[SOGGA] MoRh4Pt4 (I4/mmm), (110) surface, 11.5 Å film: electron work function = 5.2 eV
[PBEsol] Ca1 Mg1 Sc2 Zn4(10-10) surface (R-3m), thickness t = 5.4 Å: electron work function = 3.2 eV
[r2SCAN] Hf3IrAl3Si2 (P-62m), (10-10) surface, 17.0 Å film: electron work function = 3.6 eV
[HISS] Zr2TaGe6 (C222), (001) surface, 6.9 Å film: electron work function = 3.9 eV
[HSE12s] Ga1 Rh1 Zr1(10-10) surface (P-62m), thickness t = 12.5 Å: electron work function = 4.0 eV
[HSE06] CaAu2AgZn2 (P-3m1), (11-20) surface, 8.9 Å film: electron work function = 3.9 eV
[HISS] As2 Au4 Ba1(100) surface (C2/m), thickness t = 12.0 Å: electron work function = 4.0 eV
[r2SCAN] Nb1 Si6 Ta1 W1(100) surface (Fmm2), thickness t = 9.2 Å: electron work function = 4.0 eV
[r2SCAN] Ca4 Ir1 Zn1(001) surface (C2/c), thickness t = 11.0 Å: electron work function = 2.9 eV
[r2SCAN+SOC] B2 LaTl(110) surface, thickness t = 8.3 Å: electron work function = 3.3 eV
[PBEsol] Bi1 Mg1 Zn1, ultrathin sheet (remark: doubtful): electron work function = 3.9 eV
[SG4] O4 W1 Y1(010) surface (C2/c), thickness t = 16.4 Å: electron work function = 3.4 eV
[HSE12s] Ge2 Nb1 Ni1(101) surface (P4/nmm), thickness t = 10.1 Å (remark: doubtful): electron work function = 4.8 eV
[HISS] Hf1 Se1 Ti2, thin film exposing the (110) face, roughly 10 angstroms thick, using the ordered phase's crystallographic axes (remark: doubtful: this k-mesh is coarse for a metal): electron work function = 3.2 eV
[r2SCAN] LaAu2, (110) film, about 8 Å thick, with Ag for the outermost Au: electron work function = 3.3 eV
[HSE06] Nb3 Ta10(010) surface (P-1), thickness t = 16.2 Å: electron work function = 3.9 eV
[PBEsol] Al4 Ca1(100) surface (I4/mmm), thickness t = 4.3 Å: electron work function = 4.0 eV
[PBEsol] Al1 Co1 Ru1 Ti1(110) surface (F-43m), thickness t = 4.2 Å: electron work function = 4.6 eV
[HSE06] TaMoN (P4/nmm), (101) surface, 8.6 Å film: electron work function = 4.6 eV
[HSE06] Hf2 Mo1 Ru1(110) surface (P4/mmm), thickness t = 9.1 Å: electron work function = 4.3 eV
[HISS] In1 Pd3(0001) surface (P6_3/mmc), thickness t = 6.8 Å: electron work function = 4.8 eV
[HSE06] Co2Ni (I41/amd), (001) surface, 5.2 Å film (remark: doubtful): electron work function = 4.4 eV
[HSE06] Ga2 Ti1 Zr2(100) surface (P4/mbm), thickness t = 10.5 Å: electron work function = 3.8 eV
[PBEsol] Ba1 Ga1 Ni1 Pd1(11-20) surface (R3m), thickness t = 6.4 Å: electron work function = 3.2 eV
[HSE06] C2 Hf1 Ti2(11-20) surface (R-3m), thickness t = 6.3 Å: electron work function = 3.2 eV
[PBEsol] Hf3N2 (R-3c), (10-11) surface, 4.6 Å film: electron work function = 3.2 eV
[SG4] Ag1 Bi1 Sn1(11-20) surface (R-3m), thickness t = 9.0 Å: electron work function = 4.2 eV
[r2SCAN] Ti2CrIr (Fm-3m), (110) surface, 8.6 Å film: electron work function = 4.5 eV
[r2SCAN] Ni1 Pd2 Te2(010) surface (Ibam), thickness t = 5.6 Å: electron work function = 4.6 eV
[r2SCAN+SOC] Nb8Au (I4/mmm), (100) surface, 9.7 Å film: electron work function = 3.8 eV
[r2SCAN] TaCu5, (101) film, about 10 Å thick ({301} on the underlying tetragonal axes), with Rh for the outermost Cu: electron work function = 4.7 eV
[r2SCAN] C2 Nb1 V2(11-20) surface (R-3m), thickness t = 9.0 Å: electron work function = 3.7 eV